Within DFT (r2SCAN), tetragonal YMoPb (P4/nmm, tetragonal) is found to have a volume of 23.2 Å³/atom.
MoCo2B2 (I4/mmm) was studied in WC, where its volume equals 9.2 Å³/atom.
tetragonal Hf4RhIn (P4/mmm, tetragonal) was studied in DFT (r2SCAN), where its volume equals 20.4 Å³/atom.
rhombohedral CuLaO2 (R-3m, rhombohedral) was studied in r2SCAN+D3(BJ), where its volume equals 13.3 Å³/atom.
Within DFT (r2SCAN), LuZn3InO6 (R3m) is found to have a volume of 13.0 Å³/atom.
Within rSCAN, tetragonal LaRhNiGa2 (I-4m2, tetragonal) is found to have a volume of 18.2 Å³/atom.
chalcopyrite ZnGeSb2 (I-42d) (-3% biaxial strain in the (001) plane) was studied in revPBE0, where its volume equals 28.0 Å³/atom.
cubic Rh2CuGa (Fm-3m, cubic) was studied in rev-vdW-DF2, where its volume equals 13.4 Å³/atom.